DFT results

Compound, Symmetry, Method, Result
Co₄Ir₃Ni, C2/m, DFT (r2SCAN), "sizes of spin moments (with spin-orbit coupling, Co) 2.14 μB; sizes of spin moments (with spin-orbit coupling, Ni) 0.80 μB; sizes of spin moments (with spin-orbit coupling, Ir) 0.72 μB; net spin moment (with spin-orbit coupling) 11.12 μB per formula unit"
CsAgMnTe3, P21/m, r2SCAN+rVV10, "sizes of spin moments (with spin-orbit coupling, Mn) 3.80 μB; net spin moment (with spin-orbit coupling) 3.19 μB per formula unit"
Cl₆GaNaPa, P3̄1c, r2SCAN+rVV10, "sizes of spin moments (with spin-orbit coupling, Pa) 0.86 μB; net spin moment (with spin-orbit coupling) 0.93 μB per formula unit"
Sc4Co2PtZn, R-3m, DFT (r2SCAN), "sizes of spin moments (with spin-orbit coupling, Co) 1.50 μB"
CoGe₄Pt₂, C2/m, DFT (r2SCAN), "sizes of spin moments (with spin-orbit coupling, Co) 0.88 μB"
CoNpS₃Tl, Cmcm, DFT (r2SCAN), "sizes of spin moments (with spin-orbit coupling, Co) 1.92 μB; sizes of spin moments (with spin-orbit coupling, Np) 2.89 μB"
NpO₅Tl₄, I4/m, DFT (r2SCAN), "sizes of spin moments (with spin-orbit coupling, Np) 0.93 μB"
Ca₂O₆WY, C2/m, r2SCAN+U, "sizes of spin moments (with spin-orbit coupling, W) 0.42 μB"